DFT results

Task: estimate the PBEsol on HSE06 geometries result for a Se-vacancy complex ($\mathrm{V_{Si}}$–$\mathrm{Se_{Si}}$) in c-Si (charge +1, spin 1/2, about Cs symmetry, nucleus: Si with 4 Si at 2.34 to 2.38 Å, 5.92 Å from the atom with the most spin, mean of 2 alike).
Answer: spin-up minus spin-down electron count in the atom's Voronoi cell 0.024 electrons